formula & space group & functional & ΔH$_f$ [eV/atom] \\
\hline
Cr$_2$Mn$_3$H$_5$ & P$\bar{3}$m1 & DFT (r2SCAN) & -0.01 \\